First-principles data

the aqueous oxidation of the Si-Si bond of SiH2(OH)-SiH2PH2 (a cluster model of phosphorus-doped silicon) by peracetic acid, 3 further explicit waters, etchant at 1 mol/L, multistep oxidation | ωB97M-V/SMD//B3LYP-D4 (remark: this method missed its lab check) | activation free energy at 25 °C (largest rise from the reactants or any earlier minimum) 83.7 kJ/mol | decadic logarithm of the Eyring–Polanyi rate per bond in s⁻¹ at 25 °C with etchant at 1 mol dm⁻³ -1.9 | per-bond log_10(k_TST/L mol⁻¹ s⁻¹) at 25 °C in the dilute limit -1.9
aqueous Ga–As oxidation reaction between H2O2 and the Ga(OH)2(H2O)–AsH2 molecular cluster model of GaAs, 4 further explicit waters, etchant at 1 mol/L, multistep oxidation | ωB97M-V/SMD//B3LYP-D4 (remark: this method missed its lab check; probably too high, as this functional overestimates saddles with a long O-O bond; the metal has fewer neighbors than in many solids, so may react far more easily than its film; the metal may hold too few waters; ωB97M-V's barriers on metals are below measured ones) | activation free energy at 25 °C (largest rise from the reactants or any earlier minimum) 109.5 kJ/mol | decadic logarithm of the Eyring–Polanyi rate per bond in s⁻¹ at 25 °C with etchant at 1 mol dm⁻³ -6.4